Computed values

At the r2SCAN+rVV10 level, a neutral Te vacancy in SbTe2F6 (P-1) shows a vacancy-induced change in total magnetic moment of 0.00 μB.
At the r2SCAN meta-GGA level, neutral V_Ni in NiPd3Si4 (Pm, no. 6) shows a vacancy-induced change in total magnetic moment of 0.00 μB.
At the r2SCAN+rVV10 level, a neutral Se vacancy in Ba7Al2Se9 (P312) shows a vacancy-induced change in total magnetic moment of 0.00 μB.
At the r2SCAN meta-GGA level, a neutral In vacancy in InHf4Sn2N3 (R-3m) shows a vacancy-induced change in total magnetic moment of 0.00 μB.
According to r2SCAN meta-GGA, neutral V_O in Ba2AgBiO6 (Fm-3m, no. 225) has a vacancy-induced change in total magnetic moment of 0.00 μB.
According to r2SCAN meta-GGA, a neutral Cu vacancy in RhCu7Al6 (R3m) has a vacancy-induced change in total magnetic moment of 0.00 μB.
According to r2SCAN meta-GGA, neutral V_In in Mn2InN (I4/mmm, no. 139) has a vacancy-induced change in total magnetic moment of 1.37 μB.
At the r2SCAN+rVV10 level, neutral V_As in Ca6Cd2As2S5 (R-3m, no. 166) shows a vacancy-induced change in total magnetic moment of 1 μB.